Computed values

Crystal & Space group & Case & Method & Remark & Result \\
\hline
Li$_3$NbSeTe$_3$ & R3m, No. 160 & - & PBEsol+DMFT & - & largest lasting moment of a d shell in the paramagnet 0.092 μB; largest instantaneous moment of a d shell 1.704 μB \\
TiTaAl2 & Cmmm & - & PBEsol+DMFT & - & largest lasting moment of a d shell in the paramagnet 0.199 μB; largest instantaneous moment of a d shell 1.620 μB; mass enhancement of the quasiparticles 1.133 \\
PdCuAsO & P4/nmm, No. 129 & - & PBEsol+DMFT & - & largest lasting moment of a d shell in the paramagnet 0.399 μB; largest instantaneous moment of a d shell 0.864 μB; mass enhancement of the quasiparticles 1.777 \\
TaWNi & Ima2, No. 46 & - & PBEsol+DMFT & - & largest lasting moment of a d shell in the paramagnet 0.043 μB; largest instantaneous moment of a d shell 1.090 μB; mass enhancement of the quasiparticles 1.067 \\
Ti$_2$VSi$_6$ & C222, No. 21 & - & PBEsol+DMFT & - & largest lasting moment of a d shell in the paramagnet 0.107 μB; largest instantaneous moment of a d shell 1.844 μB; mass enhancement of the quasiparticles 1.125 \\
SnFe3Ge2 & P6/mmm & -1% uniaxial strain along [11-20] & PBEsol+DMFT & - & largest lasting moment of a d shell in the paramagnet 1.238 μB; largest instantaneous moment of a d shell 2.030 μB; mass enhancement of the quasiparticles 2.893 \\
TiSiC$_2$ & P$\bar{4}$m2, No. 115 & -2% uniaxial deformation along [001] & PBEsol+DMFT & - & largest lasting moment of a d shell in the paramagnet 0.000 μB; largest instantaneous moment of a d shell 1.461 μB \\
Ba$_2$RuZnO$_6$ & Fm$\bar{3}$m, No. 225 & - & PBEsol+DMFT & not the ground state & largest lasting moment of a d shell in the paramagnet 1.393 μB; largest instantaneous moment of a d shell 2.081 μB; mass enhancement of the quasiparticles 2.123 \\